Calculated properties

With r2SCAN meta-GGA, we obtain for YMg3Ga2 (space group P6/mmm) a K0 of 55 GPa.